| crystal | space group | case | functional | average volume per atom [A^3/atom] |
|---|---|---|---|---|
| Ag4Al3GaTe8 | Cm | -4.5% uniaxial strain along [001] | SevenNet-l3i5 (machine-learned potential) | 31.3 |
| C6H7BrO3 | P1 | - | rVV10 | 9.7 |